DFT results

Within r²SCAN, V2MnSi6 in C222 is found to have a magnetic moment of 0.11 μB per atom.
2-MnP4 was studied in HSE, where its calculated least direct gap equals 1.70 eV. Experimentally, MnP4 (monoclinic 8-layer (8L), C2/c) has a band gap of 0.28 eV (single crystal, thermal gap, twice the resistivity activation energy, resistivity vs temperature).
BaBiO2I in P4/mmm was studied in r²SCAN+rVV10, where its magnetic moment equals 0.00 μB per atom.
Within HSE, B1 Na3 O3 in Imm2 is found to have a calculated band gap of 4.66 eV.
Br1 I1 Pd1 Se1 in P-1 was studied in HSE, where its calculated least direct gap equals 1.53 eV.
Within r²SCAN+rVV10, C2 O6 Rb1 V1 in R-3m is found to have a volume of 12.3 Å³ per atom.
Within r²SCAN+U, FeTaV2O8 in P2/m is found to have a volume of 10.6 Å³ per atom.
Within GGA-PBE, sulvanite Cu3NbSe4 is found to have a density of 5.31 g/cm³, an energy above competing phases of -121 meV/atom and a cohesive energy of 4.03 eV/atom.
Within GGA-PBE, B2 Ir1 Os1 Ta3 in Amm2 is found to have a magnetic moment of 0.00 μB per atom.
Within r²SCAN, C2 Lu2 Re1 in Pnma is found to have a density of 12.11 g/cm³, a cohesive energy of 6.87 eV/atom and a states at Fermi level of 0.32 per eV per atom.
Within GGA-PBE, Ba3SiO in Pnma is found to have a volume of 31.2 Å³ per atom.
Within r²SCAN, B1 C1 Li1 in F-43m is found to have a formation energy of 0.17 eV per atom.